Q: What does RPBE on rescaled r2SCAN geometries give for a free-standing (110) nanofilm (thickness 0.29 nm) of tetragonal Ta2Si in No. 140 (3 atomic layers thick, terminated on each side by Ta 0.75 Å above the next Si plane before relaxation, current in the [001] direction at 300 K) (remark: not checked against measurements; the relaxation wasn't fully converged; functionals differ widely on its moments; another spin state competes)?
A: The ballistic electrical conductance per unit transverse length is 3.97 G₀/nm, the G_ballistic/A is 1.05 ×10¹⁵ S/m², the ballistic conductance per unit area normalised by its bulk value is 2.11, the conductivity relative to bulk at the same constant relaxation time is 1.94 and the relative contribution of the majority spin channel to the total ballistic conductance is 49 %.

Q: What does PBEsol ΔSCF on r2SCAN+rVV10 geometries give for a surface Hf atom (bonded to 4 O, and to C of the adsorbate; 0.9 Å below the adsorbate-free surface's top heavy atom) beside intact adsorbed SiMe3(NHSiMe3) on bare (001) surface of monoclinic HfO2 (surface coverage 0.95 nm⁻²) (remark: its lab check passed, but had no case like this; the surface is metastable, as it has a lower form; its calibration, in a metal, may not carry over; at best metastable, as a reacted form is lower; a bond of the surface opens; less sure for a transition metal in a compound)?
A: The Hf 4f7/2 binding energy (referenced to the vacuum level of the adsorbate-free surface, calibrated to one measured line) is 22.00 eV.

Q: What does PBEsol on r2SCAN geometries give for an added Zr atom in a-W64B20N16 (starting positions at the largest voids, after relaxation, mean over sites) (remark: not checked against measurements; a learned potential made the glass)?
A: The solution energy with bulk zirconium as the reference state is -0.39 eV.

Task: estimate the hybrid DFT (HSE06) result for a nearest-neighbor Si_As–V_Ga pair in zinc blende GaAs (charge -1, spin 1/2, about Cs symmetry, nucleus: As with 4 Ga at 2.45 to 2.47 Å, 3.99 Å from the atom with the most spin, mean of 2 alike) (remark: this charge is never the stable one; the isotropic part lacks core polarization; in a test radical the isotropic part was over 25% off the all-electron value).
Answer: smallest-magnitude principal value of the ⁷⁵As hyperfine tensor 21.5 MHz, principal HFCC A(⁷⁵As), intermediate in magnitude 23.0 MHz and ⁷⁵As A-tensor principal value A3 (ordered by increasing magnitude) 72.1 MHz